Task: estimate the DFT-HSE06 result for Ir2Rh2Zn2AlIn (space group P-42m) (remark: doubtful).
Answer: density of states within about 0.4 eV of the Fermi energy 0.239 states/eV per atom

Task: estimate the PBEsol+SOC result for cubic intermetallic YbNi₄Au (space group F4̄3m) (remark: doubtful; 4f moments left out).
Answer: density of states within about 0.4 eV of the Fermi energy 1.326 states/eV per atom and largest local magnetic moment (spin contribution) 0.000 μB

Q: What does DFT-HSE06 give for tetragonal calcium platinum silicide CaPt₃Si (space group I4mm)?
A: The density of states within about 0.4 eV of the Fermi energy is 0.225 states/eV per atom.

Q: What does BEEF-vdW give for a neutral vacant tin site (site 3 of 3) in monoclinic ordered Sn₀.₁₈₇₅Ge₀.₈₁₂₅ (space group Cm) (supercell of 48 atoms) (remark: doubtful: a label or description may not fit the structure that was computed)?
A: The density of states within about 0.4 eV of the Fermi energy is 0.157 states/eV per atom.

Q: What does rev-vdW-DF2 give for Bi substituting for Au in Pd2AuSe3 (space group P-3m1) (1 in 6)?
A: The density of states within about 0.4 eV of the Fermi energy is 0.282 states/eV per atom.

Task: estimate the DFT-HSE06 result for Mg6RhAg2 (space group P-3m1).
Answer: density of states within about 0.4 eV of the Fermi energy 0.303 states/eV per atom

Q: What does optB88-vdW give for Al substituting for Ge in CaYPd5Ge2 (space group P4/mmm) (1 in 8)?
A: The density of states within about 0.4 eV of the Fermi energy is 0.489 states/eV per atom.

Q: What does DFT-r2SCAN give for a neutral calcium-on-gold antisite in tetragonal calcium gold germanide CaAu₂Ge₂ (space group I4/mmm) (supercell of 25 atoms)?
A: The density of states within about 0.4 eV of the Fermi energy is 0.284 states/eV per atom.